Ca3PtSr (Pm-3m, no. 221), neutral Sr-on-Ca antisite defect (Sr(Ca)), 40-atom cell, from the pure elements | DFT (r2SCAN) | formation energy 0.16 eV
ordered Ba0.5Sr0.5SeO3 (R-3, no. 148), neutral interstitial Se (Se(i)), 30-atom cell | DSH | calculated widest gap near the Fermi level 6.070 eV | calculated gap between filled and empty levels 6.070 eV